Calculated properties

At the DD-PBE0 on HSE06 geometries level, Ga_{Zn}-V_{Zn} in wurtzite zinc monoxide (charge +1, spin 1, about Cs symmetry, nucleus: Zn with 4 O at 1.94 to 2.00 Å, 2.0 Å from the atom with the most spin, mean of 2 alike, the lower in isotropic coupling's size of 2 such) shows a ⁶⁷Zn electric quadrupole coupling e²qQ/h of 17.0 MHz and a spin-up minus spin-down electron count in the atom's Voronoi cell of 0.006 electrons.
At the hybrid DFT (HSE06) level, a Se_{O} center in monoclinic indium gallium zinc oxide [No. 10] (Ga and Zn ordered in rows, charge +1, spin 1/2, on the O site with 2 Ga and 2 Zn at a mean 2.03 Å, about Cs symmetry, nucleus: Zn with 4 O at 1.90 to 2.03 Å and 1 Se at 2.51 Å, 2.51 Å from the atom with the most spin) (remark: this charge is never the stable one) shows a ⁶⁷Zn electric quadrupole coupling e²qQ/h of -10.0 MHz, a η_EFG of 0.12, a spin-up minus spin-down electron count in the atom's Voronoi cell of 0.045 electrons, a s-projected spin magnetization within the atom's PAW sphere of -0.006 electrons, an integrated p spin density inside the atomic PAW sphere of -0.005 electrons and a d contribution to the site's PAW-sphere spin magnetisation of 0.041 electrons.